Simulation summary

unsupported (010) nanosheet comprising 6 cationic layers of m-ZrO2 (P21/c), under -3% biaxial strain, clean surfaces
functional: r²SCAN+rVV10
remark: not checked against measurements; the k-mesh can miss a band edge
EA (bulk band edge, mean of both faces): 4.01 eV

a free-standing (001) film of 16 cation layers cut from rutile (P42/mnm) TiO2, bare
functional: one-shot HSE06 on r²SCAN+rVV10 orbitals and geometries
remark: not checked against measurements; one-shot gaps come out too wide in this compound; the k-mesh can miss a band edge
electron affinity averaged over both surfaces: 2.88 eV
calculated energy gap (counting any surface states): 3.92 eV

6-cation-layer unsupported (101) slab of polar Pmn2_1 HfO2, indexed on a 3.4 × 5.1 × 3.8 Å cell, 1×2 cell, with 1 × (O²⁻ added on the positive face and O²⁻ taken off on the negative face) per 52 Å² cell
functional: one-shot HSE06 on r²SCAN+rVV10 orbitals and geometries
remark: not checked against measurements; it may have no barrier to the lower form; only metastable; the k-mesh can miss a band edge
E_ea relative to the bulk conduction-band edge (positively polarised face): 3.78 eV
electron affinity of the P− face measured from the bulk E_C: 3.21 eV

freestanding (101)-oriented Hf0.5Zr0.5O2 thin film 6 cation layers thick, cut from the ferroelectric orthorhombic Pca2_1 phase, P ∥ c, alt. Hf/Zr planes, F⁻ ads. on (+) face, O swapped for F on (−) face, 1 each per 37 Å²
functional: HSE06 on r²SCAN+rVV10 geometries
remark: not checked against measurements; the k-mesh can miss a band edge
E_ea relative to the bulk conduction-band edge (positively polarised face): 2.40 eV
electron affinity of the P− face measured from the bulk E_C: 2.69 eV